Within PBEsol, BaCo₂Ge (P6₃/mmc) (at 1.5 GPa) is found to have a ΔV/V of -3.594 %.
Within r2SCAN, Ca₂IrZnC (P4/mmm) (at 5 GPa) is found to have a ΔV/V of -6.045 %.